Calculated properties

1. amorphous In-Ga-Zn-O (In:Ga:Zn = 2:1:3), O atom (bonded to 1 In and 3 Zn; 2.82 Å from the defect) at an O vacancy (charge +2; the missing O was bonded to 1 In and 3 Zn; nearest metals Zn at 1.9 Å, Zn at 2.1 Å, In at 2.5 Å, Zn at 2.6 Å and Zn at 3.1 Å): r²SCAN (remark: not checked against measurements; a learned potential made the glass; without the cell's charged background, about 0.2 eV higher per unit of positive charge; with the core hole its sign may differ) initial-state O 1s binding-energy shift (relative to its element's mean in the defect-free film) -0.02 eV, initial-state O 1s binding-energy shift (relative to the same atom without the defect) 0.25 eV
2. diamond(111), with one H on each top C atom, after replacing 4.6 H per nm² by Cl, removal of one surface atom as CCl(g), lateral cell area of 0.88 nm²: rev-vdW-DF2//r2SCAN+rVV10 (remark: not checked against measurements; an upper bound) removal energy (at the easiest site found, with any ligands taken from the surface) 9.89 eV
3. TaN(100) (cubic, clean, distorted), Cl atom (bonded to B) of intact adsorbed BCl3, adsorbed at an areal density of 0.65/nm²: RPBE ΔSCF on r2SCAN+rVV10 geometries (remark: not checked against measurements; the thin slab distorts; the surface is metastable, as it has a lower form; the slab is probably too thin, so it may be 0.4 eV off; a bond of the surface opens) core-level Cl 2p3/2 binding-energy shift (relative to Cl bonded to B in gaseous BCl3, after adding the adsorbate-free surface's work function) -3.27 eV
4. amorphous In-Ga mixed oxide with a molar In-to-Ga ratio of 1:2, O atom (bonded to 3 Ga; 3.78 Å from the defect) at an O vacancy (charge +2; the missing O was bonded to 1 In and 2 Ga; nearest metals Ga at 2.4 Å, In at 2.5 Å, Ga at 2.5 Å, In at 3.1 Å and Ga at 3.6 Å): r²SCAN (remark: not checked against measurements; a learned potential made the glass; includes a lasting rearrangement of the glass; without the cell's charged background, about 0.2 eV higher per unit of positive charge; with the core hole its sign may differ) initial-state O 1s binding-energy shift (relative to its element's mean in the defect-free film) -0.10 eV, initial-state O 1s binding-energy shift (relative to the same atom without the defect) -0.65 eV
5. substitutional Mn on the Al site at the Al$_3$Sc(111)/Ti(0001) coincidence interface, Γ = 1/0.87 atoms/nm², 1:4 interface supercell, twisted by 0°, Ti lattice strained -1.6% and -1.6%: r²SCAN (remark: not checked against measurements; an idealized interface, with no sites tried inside the Ti) segregation energy from a substitutional site in bulk Al3Sc (negative if bound) (most stable site) 0.08 eV
6. gaseous Ti(GeH2Cl)Cl3: ωB97X-D3(BJ) dipole moment 3.23 D
7. bare Ge(100)-p(2×2), buckled-dimer reconstruction, reaction TiCl3* → TiCl2* + Cl* (further dissociation; following TiCl4 → TiCl3* + Cl*; the grafted Ti is bonded to two Ge of the surface), 1.28 nm² slab cell: RPBE//r2SCAN+rVV10 (remark: not checked against measurements; a spin crossing wasn't calculated; a state may be no true minimum) reverse barrier 0.49 eV
8. second intermediate in the aqueous oxidation of the In-As bond of In(OH)$_2$(H$_2$O)-AsH$_2$ (a cluster model of InAs) by Cl$_2$, 3 further explicit waters, etchant at 1 mol/L, multistep oxidation; at this point: with the bond whole and a new group other than water on the metal after the oxidant has split: B3LYP-D4/C-PCM In-As distance (bond to the leaving group) 3.000 Å, In-Cl distance (new bond) 2.487 Å, angle between the new bond and the bond to the leaving group 94 degrees
9. luzonite Ga3AlAs4 [P-43m], interstitial Mn, an ordered alloy: r2SCAN with HSE06 band edges (remark: a lower state may be missing; such peaks were too low in GaN) emission peak if radiative (hole capture at charge +1) 0.54 eV
10. zincblende BeO with 41.7% Mg cation substitution, fully relaxed, single Be$_{28}$Mg$_{20}$O$_{48}$ SQS: HSE06 on r2SCAN+rVV10 geometries (remark: not checked against measurements) energy relative to the wurtzite phase 39.4 meV per formula unit
11. m-hafnium dioxide, $\mathrm{Sn_{Hf}}$-$\mathrm{C_{O}}$ pair, 3-fold Hf-coordinated O site, mean distance 2.08 Å, total magnetic moment 1 μB for q = +3 and 0 μB for q = +2: HISS + one-dimensional multiphonon theory with HSE06 coupling (remark: it has rearranged away from the named sites; one charge is never the lowest (negative U); other routes probably dominate; such values missed their lab check badly, and real capture can be far faster) direct multiphonon capture cross-section at 300 K (electron capture at charge +3) 4.6e-23 cm²
12. tungsten semicarbide [P-31m], iridium impurity atoms dissolved, chemical-potential range limited by precipitation of the pure elements or by vacancies forming spontaneously, without other compounds as competing phases: PBEsol on r2SCAN geometries (remark: the same calculation in r2SCAN missed its lab check) equilibrium activation energy of diffusion by W vacancies, from its most stable site (W-rich) 4.35 eV, equilibrium activation energy of diffusion by W vacancies, from its most stable site (C-rich) 4.25 eV
13. ligand redistribution Ti(CH$_3$)Cl$_3$(g) + Al(C$_2$H$_5$)$_3$(g) → Ti(C$_2$H$_5$)Cl$_3$(g) + Al(C$_2$H$_5$)$_2$(CH$_3$)(g): transition-state theory with Eckart tunneling on ωB97M-V//ωB97X-D3(BJ) (remark: not checked against measurements) log10 of the rate constant in cm³ molecule⁻¹ s⁻¹ (100 °C, high-pressure limit) -18.5, log10 of the rate constant in cm³ molecule⁻¹ s⁻¹ (200 °C, high-pressure limit) -18.0, log10 of the rate constant in cm³ molecule⁻¹ s⁻¹ (300 °C, high-pressure limit) -17.7, log10 of the rate constant in cm³ molecule⁻¹ s⁻¹ (400 °C, high-pressure limit) -17.4
14. alpha-quartz germanium oxide, point defect $\mathrm{Vac_{Ge}}$, spin-polarized, total moment 0 μB at charge state 0 and 1 μB at charge state -1, not the lowest-energy structure but a metastable one at charge state 0: HSE06 (remark: it has rearranged away from the named sites; one charge is never the lowest (negative U)) mass-weighted displacement ΔQ between the charge states (0/-1) 18.38 amu^½ Å, largest displacement of an atom between the charge states (0/-1) 1.70 Å
15. aqueous cleavage of the Si-O bond of Si(OSi(OH)3)2(OH)-OSi(OH)3 (a cluster model of SiO2) by water (helped by H3PO4), extra explicit waters: 3, etchant: 1 M, mechanism: associative: PBE0-D3(BJ)/SMD//B3LYP-D4 (remark: this method missed its lab check) Gibbs energy of the reactant complex relative to the separated reactants (25 °C) -2.3 kJ/mol, Gibbs energy of the first transition state relative to the separated reactants (Si-O forms, 25 °C) 62.2 kJ/mol, Gibbs energy of the first intermediate relative to the separated reactants (adduct, 25 °C) 59.6 kJ/mol, Gibbs energy of the second intermediate relative to the separated reactants (adduct, 25 °C) 65.7 kJ/mol, Gibbs energy of the third transition state relative to the separated reactants (Si-O breaks, 25 °C) 76.4 kJ/mol, Gibbs energy of the product complex relative to the separated reactants (25 °C) 19.0 kJ/mol
16. (101) surface of α-cristobalite SiO$_2$ with 4.9 Q³ silanols/nm², band of the Hf-O stretch of O bonded to C and Hf (mixed with the Hf-C stretch of CH3 bonded to Hf; one mode per cell) at the reacting site after the step O-H* + Hf(MeCp)2Me(OMe) → O-Hf(MeCp)Me(OMe)* + MeCpH, lateral cell size 1.6 nm²: rev-vdW-DF2 (remark: the product may have lower forms) mean length of the stretching bonds 1.959 Å
17. amorphous In-Ga-Zn-O (In:Ga:Zn = 10:1:1), O atom (neighbours Ga at 1.82 Å (which has 4 O), In at 2.08 Å (4 O), In at 2.17 Å (5 O); 2.42 Å from the defect) at an O vacancy (charge +2; the missing O was bonded to 3 In and 1 Ga; nearest metals Ga at 2.2 Å, In at 2.3 Å, In at 2.8 Å and Ga at 3.9 Å): r2SCAN with half a core hole (remark: such values missed their lab check; a learned potential made the glass; includes a lasting rearrangement of the glass) shift of the onset of the O K-edge absorption (relative to the same atom without the defect) -0.15 eV, shift of the centroid of the O K-edge absorption (relative to the same atom without the defect) -0.28 eV
18. β-Si3N4(0001) with 6.0 NH2 and 6.0 NH per nm², C atom (in a molecule with no bond to the surface; bonded to 3 H and C; one of 6 alike) of intact adsorbed SiH2(NHtBu)2, coverage 0.67 per nm²: PBEsol ΔSCF on r2SCAN+rVV10 geometries (remark: not checked against measurements) core-level C 1s binding-energy shift (relative to C bonded to 3 H and C in gaseous SiH2(NHtBu)2) -1.21 eV
19. Mg at a Σ = 13 (510)[001] symmetric tilt GB in face-centred cubic Al, one solute per 1.22 nm² of boundary area: RPBE (remark: only its sign in r2SCAN was checked against measurements) Rice-Wang change in the work of separation per solute atom (negative if embrittling) (solute at its most stable site on either fracture surface) 0.20 eV
20. amorphous Si:H at 10 at.% H concentration (cell composition H$_{12}$Si$_{108}$), reaction Si-H + NH3 → Si-NH2 + H2 of one molecule with one Si-H bond, for a typical Si–H bond of 1.5 Å, d(Si–H) = 1.50 Å and d(Si–Si) = 2.30, 2.32, 2.32 Å at the attacked Si, departing H coordinated to 1 Si: r2SCAN+rVV10 (remark: a learned potential made the glass; other bonds change too; some cells of the glass have a lower form) zero-point correction to the energy of the molecule beside the bond before it reacts (relative to the free gas and the empty glass) 0.11 eV
21. fragmentation of adsorbed CH$_2$CHCH into C$_2$H$_2$ and CH$_2$ adspecies on Al-terminated Ni$_2$Al$_3$(10-11): r2SCAN+rVV10//rev-vdW-DF2 (remark: not checked against measurements) reaction energy (each species adsorbed separately) -0.36 eV
22. freestanding (110)-oriented rutile TiO$_2$ (P42/mnm) film 6 cation layers thick, 2×1 cell, bare, 1 Mg and 1 V_O per 38 Å² cell with Mg substituted for Ti, dopants in the outermost cation layer: r2SCAN+rVV10 (remark: not checked against measurements; the k-mesh can miss a band edge) ionisation energy (face near the dopants) 6.94 eV, ionisation energy (far face) 7.52 eV, electron affinity (face near the dopants) 4.74 eV, electron affinity (far face) 5.32 eV, calculated band gap (counting any surface states) 2.2 eV
23. Re diffusion in bulk hcp Ru: r²SCAN (remark: this method missed its lab check) energy of the substitutional Re above the most stable state of Re there 0.00 eV, energy of the pair of substitutional Re and a vacancy on Ru sites above the most stable state of Re there 2.83 eV
24. the aqueous cleavage of the Ge-O bond of GeH(SiH3)2-OH (a cluster model of SiGe) by F⁻, 3 further explicit waters, etchant at 1 mol/L, associative path: r2SCAN-D4/SMD//B3LYP-D4 (remark: this method missed its lab check; rough, as its top isn't a saddle) Gibbs energy barrier at 25 °C (largest rise from the reactants or any minimum reached first) 82.6 kJ/mol, log10 of the Eyring rate per bond in s⁻¹ (25 °C, 1 mol/L of etchant) -1.7
25. clean Au(111) single-crystal surface, ordered monolayer of the alcohol C4H10O (R-OH → RO* + ½ H2, R = butyl): r2SCAN+rVV10 on rev-vdW-DF2 geometries (remark: this kind of calculation missed its lab check; without the herringbone reconstruction) packing density with the lowest energy per molecule (out of 3.92, 4.58 and 5.49) 4.58 molecules/nm²
26. TiSi [Pnma], interstitial In: RPBE on r2SCAN geometries (remark: not checked against measurements; it pushes an atom of Si off its site) solution energy (against bulk In) 5.68 eV
27. Au_1 on clean InAs(110): r2SCAN+rVV10 (remark: this method missed its lab check on barriers; the adatom is metastable, as it's lower once it enters or rearranges the surface; a lower route may have been missed; the saddle lies beneath the surface; the program warned about an electronic state) hopping diffusion barrier in the second easiest direction 0.871 eV
28. NH2NH adsorbed on Ir(211) precovered with 1.6 acac per nm², 1.82 nm² cell, acac: acetylacetonate: rev-vdW-DF2 (remark: this method missed its lab check on clean surfaces; the layer rearranges into a higher form than its reference, and a lower one may exist; the layer has a lower arrangement that the search missed; the search may have missed a lower arrangement of the layer; the clean surface's cell may differ in width) change in adsorption energy from the clean surface (positive if weaker) 0.14 eV
29. interstitial O near the monoclinic HfO$_2$(001)/amorphous SiO$_2$ interface, 0.1 Å from interface 2 in a-SiO$_2$, bonded to 2 Si for q = 0 and to 2 Si for q = -2: HISS (remark: one site in one model; shallow levels aren't counted; includes a wider rearrangement of the stack; the defect moves or rebonds away from this site; its depth differs with its charge) stable charge with the Fermi level at the VBM of monoclinic HfO2 0.00 e, stable charge with the Fermi level at the CBM of monoclinic HfO2 -2 e
30. a single Mn adatom on Ag(111) under 3% of biaxial compression: RPBE (remark: not checked against measurements) hopping diffusion barrier in the easiest direction 0.031 eV
31. splitting of SiClCH3* into CH3* and SiCl* on the (010) face of NiSi terminated by nickel and silicon (b the shortest axis, c the longest): optB88-vdW//rev-vdW-DF2 (remark: the same calculation in rev-vdW-DF2 missed its lab check) activation barrier from the adsorbed reactant 0.83 eV
32. Al/Ni-terminated (110) face of NiAl with one niobium atom substituted at a top-layer aluminum site: BEEF-vdW on rescaled rev-vdW-DF2 geometries (remark: the same calculation in rev-vdW-DF2 missed its lab check on pure metals) substitution energy (Nb taken from solid Nb, Al returned to solid Al) 1.43 eV, segregation energy (from the like site 4.2 Å deep, negative if this site is favored) -0.11 eV